Calculated properties

GaAlAs2 (P3m1); DFT-LDA; atomic volume: 22.3 Å³/atom